First-principles data

[DFT-HSE06] monoclinic hafnium oxide, W replacing Hf paired with a Hf vacancy defect (W_{Hf}–Vac_{Hf}), charge -1, spin 1/2, about C1 symmetry, nucleus: Hf with 7 O at 2.04 to 2.24 Å, 2.22 Å from the atom with the most spin (remark: this charge is never the stable one; the isotropic part lacks core polarization): ¹⁷⁷Hf A-tensor eigenvalue of smallest magnitude = -16.5 MHz, ¹⁷⁷Hf principal hyperfine coupling constant (middle by magnitude) = -17.3 MHz, largest-magnitude principal value of the ¹⁷⁷Hf hyperfine tensor = -18.8 MHz